Simulation summary

TiCoGa₂ (Cmcm) by PET-OMat-S (machine-learned potential) -> Voigt–Reuss–Hill shear modulus 43.88 GPa, isotropic Young's modulus in the Voigt–Reuss–Hill (VRH) scheme 118.3 GPa, Poisson's ratio (Voigt–Reuss–Hill average) 0.348, polycrystalline longitudinal sound velocity 5.153 km/s, transverse elastic wave velocity in the polycrystal 2.485 km/s, θD from the mean sound velocity 341.9 K